DFT results

PBEsol+DMFT run on MoSbBi (I4/mmm, No. 139) finished: largest lasting magnetic moment of any d shell in the paramagnetic regime = 0.066 Bohr magnetons, largest instantaneous d-electron local moment = 1.761 Bohr magnetons, mass enhancement m*/m = 1.072
PBEsol+DMFT run on GaAuNi2 (Cmmm, No. 65) finished: largest lasting magnetic moment of any d shell in the paramagnetic regime = 0.088 Bohr magnetons, largest instantaneous d-electron local moment = 0.989 Bohr magnetons, mass enhancement m*/m = 1.478
PBEsol+DMFT run on V3S2 (I4/mmm, No. 139), at 1.5 gigapascals finished: largest lasting magnetic moment of any d shell in the paramagnetic regime = 0.185 Bohr magnetons, largest instantaneous d-electron local moment = 1.842 Bohr magnetons, mass enhancement m*/m = 1.264
PBEsol+DMFT run on RuAl2 (I4/mmm) finished: largest lasting magnetic moment of any d shell in the paramagnetic regime = 0.068 Bohr magnetons, largest instantaneous d-electron local moment = 1.383 Bohr magnetons, mass enhancement m*/m = 1.099
PBEsol+DMFT run on InCdMoF6 (P312, No. 149) finished: largest lasting magnetic moment of any d shell in the paramagnetic regime = 2.870 Bohr magnetons, largest instantaneous d-electron local moment = 2.964 Bohr magnetons
PBEsol+DMFT run on V3Ba2O9 (P2_1, No. 4), [001] axis strained uniaxially by +2.25% finished: largest lasting magnetic moment of any d shell in the paramagnetic regime = 0.993 Bohr magnetons, largest instantaneous d-electron local moment = 1.576 Bohr magnetons
PBEsol+DMFT run on Co4Zn (I4/m), at 4 GPa finished: largest lasting magnetic moment of any d shell in the paramagnetic regime = 0.760 Bohr magnetons, largest instantaneous d-electron local moment = 1.575 Bohr magnetons, mass enhancement m*/m = 2.316
PBEsol+DMFT run on TiSc2O (Cmmm, No. 65), in the Sc2ZrO lattice finished: largest lasting magnetic moment of any d shell in the paramagnetic regime = 0.487 Bohr magnetons, largest instantaneous d-electron local moment = 1.726 Bohr magnetons, mass enhancement m*/m = 1.291
PBEsol+DMFT run on GaCo2Sc3 (P4/mmm, No. 123) finished: largest lasting magnetic moment of any d shell in the paramagnetic regime = 0.289 Bohr magnetons, largest instantaneous d-electron local moment = 1.439 Bohr magnetons, mass enhancement m*/m = 1.469
PBEsol+DMFT run on Ti2NbHfC4 (P2/m, No. 10) finished: largest lasting magnetic moment of any d shell in the paramagnetic regime = 0.056 Bohr magnetons, largest instantaneous d-electron local moment = 1.638 Bohr magnetons, mass enhancement m*/m = 1.045
PBEsol+DMFT run on FeCr2S4 (C2/m) finished: largest lasting magnetic moment of any d shell in the paramagnetic regime = 0.822 Bohr magnetons, largest instantaneous d-electron local moment = 2.133 Bohr magnetons, mass enhancement m*/m = 1.879
PBEsol+DMFT run on Cu2IrFe (P4mm, No. 99) (remark: not the ground state) finished: largest lasting magnetic moment of any d shell in the paramagnetic regime = 1.943 Bohr magnetons, largest instantaneous d-electron local moment = 2.468 Bohr magnetons, mass enhancement m*/m = 3.235
PBEsol+DMFT run on MoTe3S8 (R-3m, No. 166) finished: largest lasting magnetic moment of any d shell in the paramagnetic regime = 1.230 Bohr magnetons, largest instantaneous d-electron local moment = 2.122 Bohr magnetons, mass enhancement m*/m = 2.037
PBEsol+DMFT run on Mn2SrP2 (P-3m1, No. 164) finished: largest lasting magnetic moment of any d shell in the paramagnetic regime = 1.970 Bohr magnetons, largest instantaneous d-electron local moment = 2.652 Bohr magnetons
PBEsol+DMFT run on PdIn7Au4 (P-43m, No. 215) finished: largest lasting magnetic moment of any d shell in the paramagnetic regime = 0.010 Bohr magnetons, largest instantaneous d-electron local moment = 0.641 Bohr magnetons, mass enhancement m*/m = 1.005
PBEsol+DMFT run on HfCrPt4 (Pmmm), on the lattice of HfMoPt4 finished: largest lasting magnetic moment of any d shell in the paramagnetic regime = 3.432 Bohr magnetons, largest instantaneous d-electron local moment = 3.700 Bohr magnetons